Mn₂GeI₆, neutral Mn-on-Ge antisite in a sheet, 36-atom cell, from the pure elements | MACE-MPA-0 (machine-learned potential) (remark: not the ground state) | energy of formation: -0.40 eV
orthorhombic RbIO₂F₂ (Pca2₁), neutral F vacancy (3-fold site), 24-atom cell, from the pure elements | PBEsol | energy of formation: 3.57 eV
CoTeI (Pmmn), neutral I vacancy, 24-atom cell, from the pure elements | r2SCAN (remark: doubtful: it includes the strain energy of another functional's geometry) | energy of formation: 1.77 eV
rhombohedral Sc₂Co₃Al (R3̄m), neutral Co-on-Al antisite, 24-atom cell, from the pure elements | PBEsol | energy of formation: 0.37 eV
tetragonal TiFe₂Co₅ (I4/mmm), neutral Co-on-Fe antisite, 32-atom cell, from the pure elements | PBEsol | energy of formation: 0.17 eV
monoclinic Tl₂PbHfSe₄ (C2/c), neutral Hf vacancy, 32-atom cell, from the pure elements | HSE06 (remark: doubtful: it includes the strain energy of another functional's geometry) | energy of formation: 7.12 eV
hexagonal Zr₄InC₂S (P6̄m2), neutral S vacancy, 32-atom cell, from the pure elements | vdW-DF-C09 (remark: doubtful: it includes the strain energy of another functional's geometry) | energy of formation: 5.18 eV
cubic HfZrZn₄ (F4̄3m), neutral Zn-on-Zr antisite, 24-atom cell, from the pure elements | HSE06 (remark: doubtful: it includes the strain energy of another functional's geometry) | energy of formation: 0.12 eV
orthorhombic Cu₂GaAlO₄ (Pmma), neutral Ga vacancy, 32-atom cell, from the pure elements | PBEsol | energy of formation: 6.59 eV
rhombohedral GaAl₃PSb₃ (R3m), neutral Al vacancy (site 2 of 3), 32-atom cell, from the pure elements | HSE06 (remark: doubtful: it includes the strain energy of another functional's geometry) | energy of formation: 3.21 eV
tetragonal TiNbRu₂ (P4/mmm), neutral Ti-on-Nb antisite, 32-atom cell, from the pure elements | LDA (remark: doubtful: it includes the strain energy of another functional's geometry) | energy of formation: -1.10 eV
orthorhombic Ca₆RhPt (Amm2), neutral interstitial Ca, 24-atom cell, from the pure elements | PBEsol | energy of formation: 2.17 eV
orthorhombic Sc₆IrAg₅ (Immm), neutral Ag-on-Sc antisite (next to 7 Ag, 1 Ir and 6 Sc), 24-atom cell, from the pure elements | PBEsol | energy of formation: 0.71 eV
Sr2CaPt8Pd (C2/m), neutral Pt vacancy (6-fold site), 36-atom cell, from the pure elements | vdW-DF2 (remark: doubtful: it includes the strain energy of another functional's geometry) | energy of formation: -0.47 eV
monoclinic In₃Ga₃Al₂Sb₈ (Cm), neutral interstitial F atom, 48-atom cell, from the pure elements | r2SCAN | energy of formation: -2.55 eV
monoclinic Sc₃Ni₇P₄ (C2/m), neutral Ni vacancy (site 4 of 4), 28-atom cell, from the pure elements | LDA (remark: doubtful: it includes the strain energy of another functional's geometry) | energy of formation: 1.63 eV
trigonal YCu₂As₂ (P3̄m1), neutral Y vacancy, 30-atom cell, from the pure elements | r2SCAN+rVV10 | energy of formation: 5.40 eV
Rh2Al3 (P-3m1), neutral Rh interstitial, 30-atom cell, Al-rich | r2SCAN | energy of formation: -0.86 eV
tetragonal Ca₂Au₃Zn₄Sn (P4̄m2), neutral interstitial B atom, 30-atom cell, from the pure elements | r2SCAN+rVV10 | energy of formation: 2.17 eV
MoGaO4 (I41md), neutral H interstitial, 36-atom cell, from the pure elements | vdW-DF2 (remark: doubtful: it includes the strain energy of another functional's geometry) | energy of formation: 0.35 eV
cubic La₄PoTe₃ (Pm3̄m), neutral La vacancy (next to 6 Te), 32-atom cell, from the pure elements | PBEsol (remark: doubtful) | energy of formation: 1.96 eV
tetragonal Pd₅CuSe₈ (I4̄m2), neutral Pd vacancy (6-fold site), 28-atom cell, from the pure elements | PBEsol | energy of formation: 1.83 eV
rhombohedral Mn₂Pd₄InSn (R3̄m), neutral Sn-on-Pd antisite (next to 1 In, 4 Mn and 3 Sn), 32-atom cell, from the pure elements | SevenNet-0 (machine-learned potential) | energy of formation: 1.44 eV
hexagonal NbRuGe (P6̄m2), neutral Ru vacancy, 36-atom cell, from the pure elements | vdW-DF-cx (remark: doubtful: it includes the strain energy of another functional's geometry) | energy of formation: 2.29 eV